* wurtzite aluminum nitride in P6$_3$mc, No. 186, (B$_{\mathrm{Al}}$ + Zr$_{\mathrm{Al}}$) complex, charge state +1, C1 symmetry: r2SCAN (remark: the structure may be metastable in r2SCAN; the defect has a further local mode, which wasn't calculated) average distance between the defect B atom and 3 neighboring N atoms 1.658 Å, total spin moment m$_{spin}$ 0 Bohr magnetons